Computed values

With r2SCAN+rVV10, we obtain for atomic Br adsorbed on bare Cu(111) (coverage 1.14 per nm²) a substrate deformation energy E_def,sub of 0.06 eV, an E_int between the deformed adsorbate and surface of -3.38 eV, an E_c^nl contribution to E_ads of -0.20 eV, a ΔZPE of adsorption of 0.02 eV and a harmonic wavenumber of the highest-frequency adsorbate mode of 228 1/cm.

Calculations on an In atom (neighbours O at 2.11, 2.12, 2.17, 2.21 and 2.31 Å; H at 1.91 Å; nearest metal Ga at 3.27 Å; 1.92 Å from the defect) at interstitial H (charge -1; as H on metal; nearest metals In at 1.9 Å, In at 2.0 Å, Zn at 2.2 Å, Ga at 3.2 Å and Zn at 3.3 Å) in low-density a-InGaZnO4 model with ρ = 5.53 g·cm⁻³ with LAK on r2SCAN geometries (remark: such values missed their lab check, which had only other elements; a learned potential made the glass; usually not the lowest form at this charge) yield a C_Q(¹¹⁵In) of 186 MHz and a η_Q of 0.64.

With scalar-relativistic r2SCAN, we obtain for the tellurium–barium neutral-atom pair in isolation (μ < 0 if Ba is δ−, lowest-energy electronic solution found) a dipole moment μ at an interatomic distance of 0.35 Å of 1.15 D, a dipole moment μ at an interatomic distance of 0.4 Å of 0.73 D, a dipole moment μ at an interatomic distance of 0.45 Å of 0.84 D, a dipole moment μ at an interatomic distance of 0.5 Å of -0.20 D, a dipole moment μ at an interatomic distance of 0.6 Å of 1.16 D and a dipole moment μ at an interatomic distance of 0.7 Å of -0.17 D.

Calculations on an H atom (neighbours Zn at 1.64 Å (which has 3 O), Zn at 1.70 Å (3 O); nearest O at 2.74 and 2.75 Å; H at 2.15 Å) at an O vacancy holding two H (charge 0; as two H on metals; the missing O was bonded to 1 In and 3 Zn; nearest metals Zn at 1.9 Å, Zn at 2.1 Å, Zn at 2.2 Å, In at 2.3 Å and Zn at 3.0 Å) in amorphous In-Zn oxide (In:Zn = 1:3) with DFT (r2SCAN) (remark: such values missed their lab check, which had only other elements; a learned potential made the glass) yield a nuclear quadrupole coupling constant C_Q of ²H of 0.075 MHz and a η_Q of 0.21.

Calculations on gaseous Ru(NMe2)2 (name: bis(dimethylamido)ruthenium) with ωB97M-V//ωB97X-D3(BJ) yield a Ru 4d contribution to the hole orbital after ionisation without geometry relaxation of 40 %, a Ru 5s contribution to the hole orbital after ionisation without geometry relaxation of 36 %, a N 2p contribution to the hole orbital after ionisation without geometry relaxation of 18 % and an rms radius of the orbital vacated by ionization without geometry relaxation of 1.7 Å.

Calculations on Ir self-diffusion along the coincidence interface of Ir(111) with Al-terminated α-Al2O3(0001) (coincidence-site match of 3:1 surface cells, θ = 30°, Al2O3 strain -1.1%, -1.1%) with DFT (r2SCAN) (remark: this method missed its lab check; an idealized interface; the cell's two interfaces act on each other across the thin layer) yield an E_m^vac along [-101] for Ir of 2.40 eV, an E_m^vac along [1-21] for Ir of 2.40 eV, an Ir SIA migration energy along [-101] of 2.19 eV and an Ir SIA migration energy along [1-21] of 2.19 eV.

With DFT (r2SCAN), we obtain for Au at the Σ9 (114)[1-10] symmetric tilt grain boundary in bcc Mo (substituting for Mo 1.5 Å from the boundary plane, one solute atom per 0.84 nm²) (remark: this method missed its lab check) an energy of the segregated solute minus that of the solute on a substitutional site in bulk Mo of -0.85 eV.

With DFT (PBEsol), we obtain for silicon in an interstitial position in ordered Hf0.5Zr0.5O2 [Pc, #7] (ordered alloy, lowest-energy configuration along the migration path) (remark: a rival form or path lies close; not checked against measurements) a min eig(P_ij), elastic dipole tensor, q = +4, E_F − E_VBM = 0 (positive for expansion) of 9.2 eV, a middle eigenvalue of the elastic dipole tensor, charge state +4, E_F at the valence band maximum (positive for lattice expansion) of 16.8 eV and a most positive principal value of the elastic dipole tensor for charge state +4, Fermi level pinned at the VBM (positive for an expansive defect) of 39.5 eV.

With r2SCAN+rVV10, we obtain for hexafluoroacetylacetone (enol) adsorbed on fluorinated α-Al2O3(0001), with 15.3 bridging F per nm² (associative (non-dissociative) adsorption at 0.73 nm⁻²) a shortest nonbonded F···Al distance between adsorbate F and surface Al of 3.42 Å.

Calculations on B on Hf's site in HfO2 [Pca21] with DD-RSH-CAM yield a nearest-neighbor B-O distance (charge state -1) of 1.36 Å and a B dopant offset from the lattice site at q = -1 of 1.25 Å.

With hybrid DFT (HSE06), we obtain for a Si dangling bond (backed by three Si, a centre of the Pb family) near the interface of SiO2 on Si(110) (model 2) (1.2 Å into the Si from interface 1) (remark: one site in one model) a total spin magnetisation in charge state +1 of 0.00 μB, a closest-neighbor bond length of the Si atom, to another Si, charge state +1 of 2.341 Å and an intrinsic atomic orbital (IAO) partial charge of Si in charge state +1 of 0.13 e.

With RPBE, we obtain for the silicon–vacancy pair moving on the niobium sublattice in body-centered cubic Nb (path: the lowest for long-range travel) (remark: an unconfirmed saddle) a migration barrier E_m of 0.79 eV.

With DFT (r2SCAN), we obtain for a pair made of an aluminum dopant on a silicon site and the oxygen vacancy in alpha-quartz SiO2 [P3_221, #154] (charge -1, atom: Si with 3 O at 1.66 to 1.67 Å and 1 Al at 2.51 Å, 1.4 Å from the defect) a net Bader charge on Si in the ground state of 1.78 e and a Δq_Bader(Si) relative to the pristine bulk of -1.45 e.

With DFT (r2SCAN), we obtain for Ga on N's site in wurtzite GaN [P63mc] (net spin 1 μB at charge -1 and 0 μB at charge -2) (remark: one charge would lose its carrier to a band) a total mass-weighted distortion ΔQ (-1/-2) of 1.85 amu^½ Å and a maximum ionic displacement between the -1 and -2 charge states of 0.09 Å.

With PBE0-D3(BJ)/SMD//B3LYP-D4, we obtain for the aqueous cleavage of the Si-O bond of Si(OSiH3)2F-OSiH3 (a cluster model of SiO2) by HF with H3O⁺ (3 further explicit waters, etchant at 1 mol/L, its parts already together, associative path) (remark: this method missed its lab check; in ωB97M-V/SMD it lies below a neighboring minimum, so is no barrier from that side) a G(TS3, Si-O breaking) − ΣG(isolated reactants) at 25 °C of 56.8 kJ/mol.

With HSE06 (relaxed in HSE06), we obtain for interstitial H in amorphous In-Ga oxide (In:Ga = 3:1) (180-atom sample no. 1, Fermi level at the conduction band minimum, against ½H2) (remark: a learned potential made the glass; not checked against measurements) a formation energy at the most stable site in charge state +1 of -1.29 eV and a defect formation energy at the lowest-energy site (q = -1, only the hydride counted for q = -1) of 0.74 eV.